Ge2Bi2Se2Te3 in Cm; PBEsol; mean distance d_avg of the 6 nearest atoms from the Bi site 3.028 Å
TaNb2Bi3 in Cm; PBE; mean distance d_avg of the 6 nearest atoms from the Bi site 2.894 Å